Simulation summary

Compound & Space group & Method & Direction-averaged hole mass m$_{h}$ (harmonic mean) [m_e] \\
\hline
Y$_{2}$InGaO$_{6}$ & P$\bar{6}$m2 & DFT-PBE & 1.211 \\